m-ZrO2, Re(Zr), total spin moment of 2 μB in the -1 charge state and 1 μB in the -2 charge state, with a metastable structure in the -1 charge state by HISS (remark: one charge is never the lowest (negative U); the spin is unsure; a lower electronic state was found; the carrier changes its orbital on the way; such barriers missed their lab check, and real ones can be far lower) -> electron capture barrier from Marcus theory (initial charge state -1) 0.14 eV
a-Ga-Zn-O (cation ratio Ga:Zn = 5:1), Ga atom (neighbours O at 1.81, 1.85 and 1.86 Å; H at 1.57 Å; nearest metal Zn at 3.10 Å; 1.57 Å from the defect) at an O vacancy holding two H (charge +1; as two H on metals; the missing O was bonded to 2 Ga and 2 Zn; nearest metals Ga at 2.0 Å, Zn at 2.0 Å, Zn at 2.3 Å, Ga at 2.4 Å and Ga at 3.3 Å) by LAK on r2SCAN geometries (remark: a learned potential made the glass; this form is never the stable one in HSE06) -> atomic s spin population ρ_s in the PAW sphere 0.008 electrons, p-orbital spin population in the atom's PAW sphere 0.016 electrons, d spin density integrated over the atom's PAW sphere 0.003 electrons
amorphous HfO2 with 6.7×10¹⁴ OH/cm², reaction [C6H13S]* + HfCp(NMe2)3 → NMe2* + [C6H13S]Hf(C5H5)(NMe2)2 (HfCp(NMe2)3 = (cyclopentadienyl)tris(dimethylamido)hafnium) at a full inhibitor layer of hexanethiol (bound by HexSH + OH* → C6H13S* + H2O; 4.2 per nm²), A = 1.19 nm² per cell by ωB97M-V//r2SCAN+rVV10 (remark: not checked against measurements; a higher saddle may lie on the way; from a constrained structure, not a true saddle; one patch of a glass that a learned potential made) -> transition-state energy referenced to the reactants at infinite separation 1.82 eV, barrier height measured from the adsorbed state 2.63 eV
the reaction C2H4* → CH2CH* + H* on Si-terminated tetragonal MoSi2(112) by rev-vdW-DF2 (remark: the surface itself rearranges) -> d_TS(C-H), breaking bond 1.77 Å, ν‡ (magnitude of the imaginary frequency, fixed slab) 667 cm⁻¹, net charge on the adsorbate at the saddle point (Bader partitioning) -1.71 e, change in forward activation energy on including zero-point energy -0.17 eV
Mo(NtBu)2(NMe2)2 adsorbed on Si0.5Ge0.5(100)-(2×1), with one H on each dimer atom, non-dissociative adsorption, θ = 0.41 nm⁻² by r2SCAN+rVV10 (remark: one random arrangement of the alloy) -> shortest non-bonded adsorbate H to surface Ge distance 3.07 Å
amorphous In-Ga-Zn-O (In:Ga:Zn = 4:2:3), O atom (neighbours Ga at 1.83 Å (which has 4 O), Zn at 1.96 Å (4 O), In at 2.10 Å (5 O)), pristine, quenched model 6 by r2SCAN ΔSCF (remark: not checked against measurements; a learned potential made the glass) -> core-electron binding energy shift ΔCEBE of O 1s from the O mean in the defect-free film 0.18 eV
a-Al2O3 with OH coverage of 7.2 nm⁻², F atom (bonded to C) of intact adsorbed CH2F2, 0.90 nm⁻² coverage by HSE06 ΔSCF on r2SCAN+rVV10 geometries (remark: its lab check passed, but had no case like this; one small patch, and a learned potential made the glass; the surface is metastable, as it has a lower form) -> fluorine 1s ionisation energy referred to the adsorbate-free surface's vacuum level after calibration against a single measured line 693.62 eV
(010) β-Ga2O3 hydroxylated to 5.8 bridging and 5.8 terminal OH/nm², surface O atom (bonded to 2 Ga, and to Hf of the adsorbate; 1.6 Å below the adsorbate-free surface's top heavy atom) beside the adsorbed product of the step O-H* + Hf(NEtMe)4 → O-Hf(NEtMe)3* + HNEtMe, 0.73 nm⁻² coverage by PBEsol ΔSCF on r2SCAN+rVV10 geometries (remark: its lab check passed, but had no case like this; the product may have lower forms) -> oxygen 1s ionisation energy referred to the adsorbate-free surface's vacuum level after calibration against a single measured line 535.33 eV, O 1s relative binding energy (substrate line set to zero) -0.44 eV
amorphous SiO2 with 4.1×10¹⁴ OH/cm², reaction O-H* + CCTBA → O-Co2(CO)6(C6H10·H)* (CCTBA = dicobalt hexacarbonyl tert-butylacetylene), A = 1.45 nm², P = 10 Pa by transition-state theory on HSE06-D3(BJ)//r2SCAN+rVV10 (remark: r2SCAN+rVV10 missed its lab check on sticking probabilities; one patch of a glass that a learned potential made; the adsorbed and transition states count from slightly different forms of the surface; the reference surface relaxed to a lower form; the slab has a lower form; with estimated vibrations) -> log10 of the rate constant from the adsorbed state in s⁻¹ at 250 °C 0.0
PH2 adsorbed on Al-terminated RuAl(100) by RPBE//rev-vdW-DF2 (remark: the same calculation in rev-vdW-DF2 missed its lab check) -> formation energy referenced to gas-phase PH3 and H2 -0.72 eV
a-In-Ga-O (cation ratio In:Ga = 2:1), In atom (bonded to 6 O at 2.12 to 2.24 Å), pristine, quenched model 2 by r2SCAN meta-GGA (remark: such values missed their lab check, which had only other elements; a learned potential made the glass; the sign means little, as η is near 1) -> ¹¹⁵In NMR quadrupolar coupling parameter C_Q 136 MHz, η (EFG) 0.95
amorphous InGaZnO4 of low density (5.53 g/cm³), Zn atom (bonded to 4 O; to 5 O without the defect; 2.62 Å from the defect) at interstitial H (charge +1; as a hydroxyl; nearest metals Zn at 2.5 Å, In at 2.6 Å, Zn at 2.6 Å, Ga at 2.7 Å and Zn at 2.9 Å) by HSE06 on r2SCAN geometries (remark: such values missed their lab check; a learned potential made the glass; the structure isn't a minimum in HSE06; includes a lasting rearrangement of the glass) -> ⁶⁷Zn quadrupole coupling C_Q (eQV_zz/h) 19.0 MHz
a free-standing (100) film of 8 cation layers cut from tetragonal (P42/nmc) Hf0.5Zr0.5O2, indexed on a 3.6 × 3.6 × 5.2 Å cell, Hf and Zr in alternate planes, with 1 × (O replaced by 2 F) on each face per 37 Å² cell by r2SCAN+rVV10 (remark: not checked against measurements; it may have no barrier to the lower form; only metastable) -> longitudinal surface stress along the 5.18 Å edge of the surface cell (negative if compressive) -0.61 N/m, tension-positive surface stress at right angles to the cell's 5.18 Å side 1.86 N/m, abs. shear surface stress (along the 5.18 Å cell axis) 0.97 N/m
anatase cell of 8 TiO2 units with 4 of its titanium atoms replaced by tin, one special quasirandom structure, stress-free by HSE06 on r2SCAN+rVV10 geometries (remark: the same calculation in r2SCAN+rVV10 missed its lab check; these methods wrongly put other TiO2 phases below rutile) -> total energy with respect to the rutile phase 46.3 meV per formula unit
single gas-phase pair of neutral Si and Ba atoms, in the lowest electronic state located by scalar-relativistic r2SCAN -> E(next) − E(lowest) for the electron configurations found at R = 1.1 Å 0.15 eV, E(next) − E(lowest) for the electron configurations found at R = 2.2 Å 0.27 eV, E(next) − E(lowest) for the electron configurations found at R = 2.4 Å 0.33 eV
polar orthorhombic (Pca21) ZrO2 with Ba on 6.25% of the cation sites and W on 6.25% of the cation sites, zero external stress, random alloy modelled by one Zr28Ba2W2O64 SQS by DFT-LDA (remark: not checked against measurements) -> a-axis lattice parameter 5.235 Å, lattice constant b 5.070 Å, c lattice parameter 5.085 Å
H-transfer step from adsorbed CH3CHCHCH2 to the Mo(110) surface, CH3CHCHCH2* → CH2CHCHCH2* + H* by optB88-vdW//rev-vdW-DF2 (remark: not checked against measurements) -> reaction energy for separately adsorbed reactants and products -0.47 eV
gaseous GaMeI2, name: diiodo(methyl)gallium by ωB97M-V without VV10//ωB97X-D3(BJ) (remark: not checked against measurements) -> isotropic static electronic polarizability 17.0 Å^3
Al in Fm-3m, Cu_Al–F_Al pair (with F off-center), 3.28 Å pair in a 108-site cell, parent sites 3.99 Å apart, 2 host atoms common to both first shells, F–Al coordination number 3 by RPBE on rescaled r2SCAN geometries (remark: the same calculation in r2SCAN missed its lab check on indium's pairs in Cu and Ag; takes r2SCAN's k-mesh correction, which is too large for this functional; may include binding to the vacancy beside F; may not be converged with the k-mesh) -> binding energy (positive for attraction) 0.059 eV
CH3CH(CH3)O adsorbed on an aluminum-terminated γ-TiAl(110) slab by r2SCAN+rVV10//rev-vdW-DF2 (remark: the same calculation in rev-vdW-DF2 missed its lab check; the slab's lower magnetic state isn't used) -> formation energy E_f with respect to gaseous CH4, H2O and H2 0.83 eV
dissociation of CH3CCHCCH3* into CH3CCHCCH2* and H* on the Al-terminated θ-CuAl2(001) surface precovered with 10.9 O atoms/nm², in-plane cell area 1.46 nm² by r2SCAN+rVV10//rev-vdW-DF2 (remark: the same calculation in rev-vdW-DF2 missed its lab check on clean surfaces' barriers; the surface itself rearranges; the layer rearranges into a higher form than its reference, and a lower one may exist; the layer has a lower arrangement that the search missed; the barrier may be too high, as the path starts above the reactants' lowest state; may include a further rebuilding of the surface) -> activation energy of the reverse reaction from the separately adsorbed products 2.99 eV
otherwise hydrogen-terminated 4H-SiC(000-1) surface, reaction H(g) + SiH3* → SiH2* + H2(g) (abstraction by a radical) at a surface C atom, H on an adjacent C atom, 0.98 nm² surface cell by HSE06-D3(BJ)//r2SCAN+rVV10 (remark: not checked against measurements) -> adsorption energy prior to reaction (negative values indicate binding) -0.05 eV, reaction energy after byproduct desorption, relative to the separated reactants -0.60 eV, energy change on going from infinitely separated reactants to surface-bound products, before any desorb -0.68 eV, desorption energy of the gas-phase product 0.08 eV
hexagonal La2O3, H(i)-V(O) pair, ground-state structure at each charge state q by DD-r2SCAN (remark: the spin is unsure; the supercell may bias an open shell's anisotropy; not checked against measurements) -> lowest eigenvalue of the elastic dipole tensor in charge state -2, with the Fermi level at the VBM (positive for lattice expansion) 2.6 eV, intermediate principal value of the elastic dipole tensor (positive = expansive) for charge state -2, Fermi level at the VBM 7.7 eV, maximum principal elastic dipole, charge -2, E_F − E_VBM = 0 (positive for expansion) 7.7 eV
porous organosilicate glass (SiCOH) with a CH3:Si ratio of 2:3 (Si27C18O45H54 model), one triplet O2 molecule, most favorable site in one cell, center to nearest glass atom 2.6 Å before insertion, shortest contact after insertion 2.58 Å for O–H by r2SCAN+rVV10 (remark: not checked against measurements; the glass is a bond-switching model; the search can miss sites where the gas takes an electron or reacts) -> ΔE_sol (free gas → dissolved state, negative if exothermic) -0.21 eV, zero-point correction to the dissolution energy 0.02 eV